Task: estimate the transition-state theory on HSE06-D3(BJ)//r2SCAN+rVV10 result for the reaction O-[C3H9Si]* + MoOCl4 → O-MoCl4(O[C3H9Si])* at a full inhibitor layer of (dimethylamino)trimethylsilane (bound by SiMe3(NMe2) + H* → SiC3H9* + C2H7N; 2.8 per nm²) on a-SiO2 (4.1 OH/nm²) (1.45 nm² slab cell, gas phase at 10 Pa) (remark: not checked against measurements; one patch of a glass that a learned potential made; the product can fall back, so it assumes a further step that takes 1 s; the slab has a lower form; with estimated vibrations).
Answer: log10 of the net rate per site in s⁻¹, ignoring competing reactions (250 °C) -15.8, log10 of the net rate per site in s⁻¹, ignoring competing reactions (400 °C) -14.2 and log10 of the net rate per site in s⁻¹, ignoring competing reactions (550 °C) -14.2

Task: estimate the PBEsol on HSE06 geometries result for a tin–fluorine defect pair (Sn_Ga–F_i) in monoclinic indium gallium zinc oxide (space group P2/m) (Ga and Zn ordered in rows, charge +1, spin 1/2, about Cs symmetry, nucleus: O with 2 Ga at 1.81 to 2.01 Å, with the most spin).
Answer: isotropic ¹⁷O hyperfine coupling a -21.7 MHz, axial ¹⁷O hyperfine coupling b (A∥ = a + 2b) -73.3 MHz, quadrupole coupling eQVzz/h of ¹⁷O -6.02 MHz and net spin on the atom (in its Voronoi cell) 0.460 electrons

Task: estimate the transition-state theory on optB88-vdW//r2SCAN+rVV10 result for the reaction O-H* + MoO2Cl2 → O-MoO2Cl* + HCl on amorphous HfO2 with 6.7 OH per nm² (1.19 nm² cell, gas at 10 Pa) (remark: not checked against measurements; one patch of a glass that a learned potential made; with estimated vibrations).
Answer: Arrhenius activation energy of desorption of the gaseous product (250 °C) 0.29 eV and log10 of the rate constant of desorption of the gaseous product in s⁻¹ (250 °C) 13.0

Q: What does one-shot HSE06 on r2SCAN+rVV10 orbitals and geometries give for a free-standing (111) film of 5 cation layers cut from monoclinic (P21/c) Hf0.5Zr0.5O2 (Hf and Zr in alternate planes, at +3% biaxial strain, bare) (remark: this method missed its lab check; the k-mesh can miss a band edge)?
A: The ionisation energy (from the bulk band edge, mean of both faces) is 7.80 eV.

Q: What does DFT (LDA) give for the antipolar Pbca phase of ZrO2 with Ca substituted on 3.12% of the cation sites and 1.56% of the O sites vacant for charge compensation (+1% biaxial strain relative to the polar phase's (001) plane, lowest-energy orientation for this phase, one Zr31CaO63 SQS cell) (remark: not checked against measurements)?
A: The energy relative to the polar Pca21 film is -16.1 meV per formula unit.

Q: What does CCSD(T)//PBE0-D3(BJ) give for the gas-phase reaction Zn(tBu)Cl → ZnCl + tBu (remark: the same calculation in ωB97M-V missed its lab check)?
A: The bond dissociation enthalpy at 298 K is 281.7 kJ/mol.

Q: What does ωB97X-D3(BJ) give for gaseous PH(SiH3)⁻ (singlet, anion of: hydrido(silyl)phosphorus)?
A: The Hirshfeld charge on the P atom is -0.59 e, the Hirshfeld charge on the lone H on the central P is -0.06 e and the Hirshfeld charge on the silyl ligand is -0.34 e.

Q: What does ωB97M-V give for the gas-phase reaction As(OEt)3 + H2O → As(OH)(OEt)2 + EtOH (remark: not checked against measurements; the barrier from the reactants' complex may be much higher)?
A: The activation enthalpy at 298 K (one step, from separated reactants) is 95.2 kJ/mol, the Gibbs energy of activation at 298 K and 1 bar (one step, from separated reactants) is 147 kJ/mol, the Gibbs energy of activation at 500 K and 1 bar (one step, from separated reactants) is 181 kJ/mol, the Gibbs energy of activation at 700 K and 1 bar (one step, from separated reactants) is 214 kJ/mol and the activation entropy at 298 K and 1 bar (one step, from separated reactants) is -173 J/(mol K).

Q: What does CCSD(T)//PBE0-D3(BJ) give for the gas-phase reaction GaF3(NH3) → GaF3 + NH3?
A: The bond dissociation enthalpy at 298 K is 154.3 kJ/mol.

Task: estimate the PBE0-D3(BJ)//ωB97X-D3(BJ) result for the gas-phase ion-pair formation e⁻ + C6H5Cl → C6H4Cl⁺ (SMILES Clc1[c]cccc1) + H⁻ + e⁻ (parent molecule: chlorobenzene) (remark: not checked against measurements).
Answer: thermochemical threshold energy at 0 K 12.84 eV

Task: estimate the binary-encounter-Bethe (BEB) theory on Hartree-Fock orbitals with an ωB97M-V threshold result for gaseous Si(nPr)Cl (name: chloro(propyl)silicon) (remark: not checked against measurements).
Answer: total electron-impact ionization cross section at 10 eV 0.350 Å², total electron-impact ionization cross section at 12 eV 0.847 Å², total electron-impact ionization cross section at 15 eV 2.33 Å², total electron-impact ionization cross section at 20 eV 5.69 Å², total electron-impact ionization cross section at 30 eV 10.4 Å² and total electron-impact ionization cross section at 50 eV 14.0 Å²

Q: What does rev-vdW-DF2 give for TaCl4 adsorbed on the Si-terminated TaSi2(10-12) surface (remark: some starts fell apart, so it may be short-lived)?
A: The shortest bond from adsorbate Ta to surface Si is 2.52 Å, the shortest bond from adsorbate Ta to surface Ta is 3.04 Å, the shortest bond from adsorbate Cl to surface Si is 2.23 Å, the shortest bond from adsorbate Cl to surface Ta is 2.62 Å and the longest Ta-Cl bond length within the adsorbate is 2.82 Å.